Simulation summary

- monoclinic Ti$_{3}$CoSi$_{3}$Ge (Pm, #6): DFT (PBE) average distance from the Co site to its 7 nearest neighbors 2.490 Å